According to PBEsol, a B_C center (next to 3 Ta and 3 Zr) in Zr2TaC2N [#156] (site fraction 1/8) has a substitution energy of 0.5 eV.